First-principles data

When a Zn atom (bonded to 4 O; 2.34 Å from the defect) at interstitial H (charge -1; as a hydroxyl; nearest metals Zn at 2.3 Å, Zn at 2.4 Å, In at 3.0 Å, Ga at 3.0 Å and In at 3.0 Å) in amorphous InGaZnO4 (cooled at 270 K/ps) is calculated with r2SCAN (remark: not checked against measurements; a learned potential made the glass; metals trap two of the electrons, and in HSE06 such forms are almost never as stable as charge +1; without the cell's charged background, about 0.2 eV higher per unit of positive charge; with the core hole its sign may differ), the initial-state Zn 1s core-level shift (CLS) from the mean Zn binding energy in the defect-free film is -0.09 eV and the initial-state chemical shift of the Zn 1s XPS binding energy from the same atom's defect-free value is -0.08 eV.
We ran r²SCAN+rVV10 on H-passivated Ge(110) (one H per top Ge atom) in which 0.7 H/nm² have been swapped for Cl (periodic surface cell, 1.36 nm² in area) and found that its mean atoms-in-molecules (AIM) charge by Bader partitioning for added Cl with Ge coordination number 1 is -0.58 e and its mean Cl-Ge bond distance for added Cl coordinated to 1 Ge is 2.206 Å.
When the Hg_Al defect in wurtzite AlN (charge +1, spin 1, about Cs symmetry, nucleus: Al with 4 N at 1.87 to 1.92 Å, 1.92 Å from the atom with the most spin) is calculated with HSE06 (remark: the isotropic part lacks core polarization), the ²⁷Al isotropic hyperfine coupling constant is -9.43 MHz and the ²⁷Al dipolar hyperfine coupling b (A∥ = a_iso + 2b) is 0.54 MHz.
When a Ga atom (with a share of the trapped electrons; neighbours O at 1.81, 1.86 and 1.89 Å; nearest metal In at 2.66 Å; 2.52 Å from the defect) at an O vacancy holding one H (charge -1; as H on metal; the missing O was bonded to 1 In, 1 Ga and 1 Zn; nearest metals Zn at 1.5 Å, In at 2.1 Å, Ga at 2.5 Å, Zn at 3.3 Å and Zn at 3.4 Å) in amorphous In-Ga-Zn oxide (In:Ga:Zn = 5:1:3) is calculated with r2SCAN (remark: not checked against measurements; a learned potential made the glass; it may ionize in a larger cell; metals trap two of the electrons, and in HSE06 such forms are almost never as stable as charge +1; without the cell's charged background, about 0.2 eV higher per unit of positive charge; with the core hole its sign may differ), the initial-state Ga 1s core-level shift (CLS) from the mean Ga binding energy in the defect-free film is -0.16 eV and the initial-state chemical shift of the Ga 1s XPS binding energy from the same atom's defect-free value is 0.27 eV.
When the gas-phase dissociation SbCl3(OMe2) → SbCl2(OMe2) + Cl is calculated with CCSD(T)//ωB97X-D3(BJ) (remark: not checked against measurements), the BDE(0 K) is 3.42 eV.
We ran LAK on r²SCAN geometries on a Ga atom (bonded to 4 O at 1.81 to 1.96 Å) in amorphous gallium-zinc oxide (5:1 Ga:Zn) (quenched sample no. 5, free of defects) (remark: such values missed their lab check; a learned potential made the glass) and found that its nuclear quadrupole coupling constant C_Q of ⁷¹Ga is -19.2 MHz.
When the reaction OH* → O* + H* (decomposition of an adsorbed fragment; the group's H moves to a surface N atom that is three or more bonds from its site, and its O atom bonds to a surface In atom that is two bonds from its site) at two bonded surface atoms (In-OH and N-H) on otherwise adsorbate-free InN(11-20) surface (slab model with a 1.40 nm² lateral cell) is calculated with transition-state theory on ωB97M-V//r²SCAN+rVV10 (remark: r2SCAN+rVV10 missed its lab check on barriers; the reference surface relaxed to a lower form), the log10 of the rate constant in s⁻¹ at 400 °C is 5.7, the log10 of the rate constant in s⁻¹ at 550 °C is 6.9 and the log10 of the rate constant in s⁻¹ at 700 °C is 7.7.
We ran DD-PBE0 on HSE06 geometries on the Ga_Ti-Va_O complex in rutile (TiO2) (charge +2, spin 1/2, about C1 symmetry, nucleus: O with 3 Ti at 1.90 to 2.01 Å, 2.77 Å from the atom with the most spin, mean of 2 alike) and found that its ¹⁷O isotropic hyperfine coupling constant is -4.78 MHz, its ¹⁷O anisotropic HFCC A_aniso (A∥ = A_iso + 2A_aniso) is -4.72 MHz, its nuclear quadrupole coupling constant of ¹⁷O is 1.58 MHz and its site spin magnetisation (Voronoi-cell integration) is 0.027 electrons.
When the gas-to-solid reaction Ti(N(CH3)2)4(g) + 6 SiH2I2(g) → TiSi2(s) + 4 SiHI3(g) + 4 CH3NCH2(g) + 6 H2(g) is calculated with RPBE//rev-vdW-DF2 (remark: this method missed its lab check, putting depositions too far uphill), the reaction energy without zero-point or thermal corrections is 4.11 eV, the Gibbs reaction energy at 200 °C, all gases at 1 bar each is -0.74 eV, the Gibbs reaction energy at 300 °C, all gases at 1 bar each is -1.59 eV and the Gibbs reaction energy at 400 °C, all gases at 1 bar each is -2.45 eV.
We ran r2SCAN on an O atom (bonded to 4 Zn; 2.79 Å from the defect) at two interstitial H from a split H2 (charge 0; as one H on metal and a hydroxyl; the metals nearest to either H are Zn at 1.6 Å, Zn at 2.4 Å, Zn at 2.5 Å, In at 2.6 Å and In at 2.7 Å) in amorphous indium-zinc oxide (1:5 In:Zn) (remark: such values missed their lab check; a learned potential made the glass; includes a lasting rearrangement of the glass) and found that its nuclear quadrupole coupling constant C_Q of ¹⁷O is -0.79 MHz and its EFG asymmetry parameter η is 0.65.
We ran r²SCAN+rVV10 on Ti-doped polar orthorhombic Hf0.5Zr0.5O2 (Pca2₁) with Ti on 12.5% of cation sites ((111) epitaxial film, biaxial strain of -2%, alloy modelled by one Hf14Zr14Ti4O64 SQS, spatially uniform switching where the spacer layers turn polar and the polar layers turn into spacers) and found that its mean anion displacement relative to the cations is 0.603 Å and its average dynamical charge per anion along the switching path is -1.98 e.
We ran r2SCAN on a periodically ordered alloy containing 1 Sc_Ga per 6 Ga lattice sites in GaN (space group P6_3mc) (hexagonal wurtzite, P31m-symmetric Ga5ScN6 cell with no net charge, shear deformation in the (10-10)[-12-10] system, otherwise stress-free) and found that its true (Cauchy) shear stress when sheared by 21% is 13.9 GPa, its true (Cauchy) shear stress when sheared by 24.5% is 14.6 GPa, its true (Cauchy) shear stress when sheared by 26.3% is 14.7 GPa, its true (Cauchy) shear stress when sheared by 28% is 14.6 GPa, its true (Cauchy) shear stress when sheared by 29.8% is 14.4 GPa and its true (Cauchy) shear stress when sheared by 31.5% is 13.9 GPa.
We ran r²SCAN+rVV10 on CH4 adsorbed on bare C(100)-(2×1), symmetric-dimer reconstruction (coverage 0.99 × 10¹⁴ cm⁻², molecular state) (remark: a lower magnetic state wasn't used) and found that its net charge of the adsorbed species by Bader partitioning is -0.01 e and its vacuum level shift upon adsorption is -0.08 eV.
When V_S + H near the interface of amorphous Al2O3 on single-layer MoS2 (located in the single layer of MoS2, 1.5 Å off interface #1) is calculated with r²SCAN+rVV10 (remark: one site in one model; the passivant doesn't stay bonded at the defect; its depth differs with its charge; not checked against measurements), the atomic H binding energy (positive if bound), EF at the VBM of single-layer MoS2 is 3.34 eV.
When dissociative electron capture by gaseous Nb(SiH3)F4 to form the NbF4⁻ anion and neutral SiH3 is calculated with CCSD(T)//ωB97X-D3(BJ) (remark: not checked against measurements), the thermodynamic energy threshold E_thr at 0 K is 0.09 eV.
When the reaction 1/2 [ScCl3]2(g) + 5/2 SiH2I2(g) → ScSi(s) + 3/2 SiCl2(g) + 5/2 H2(g) + 5 I(g) is calculated with RPBE//rev-vdW-DF2 (remark: this method missed its lab check, putting depositions too far uphill), the reaction energy without zero-point or thermal corrections is 11.68 eV, the Gibbs reaction energy at 200 °C, all gases at 1 bar each is 8.52 eV, the Gibbs reaction energy at 300 °C, all gases at 1 bar each is 7.89 eV and the Gibbs reaction energy at 400 °C, all gases at 1 bar each is 7.26 eV.